DFT results

compound, symmetry, theory, heat of formation [eV per atom]
Fe1 Ge2 Sc2, "Pbam, No. 55", r2SCAN, -0.64
Ag2 K2 Np1 Se4, "C2/m, No. 12", r²SCAN+rVV10, -1.17
Cd4 La6 Pd13, "Im-3m, No. 229", r2SCAN, -0.79
Hf2Zr4C3S3, C2/c, r2SCAN, -1.53
Ir4 Mg8 Sr1, "I4/mmm, No. 139", r2SCAN, -0.32
BaNi5Ge2, Immm, r2SCAN, -0.17
Pt3 Zn5, "Cmmm, No. 65", r2SCAN, -0.52
Cs1 Cu1 Hf1 S3, "Cmcm, No. 63", r2SCAN, -1.49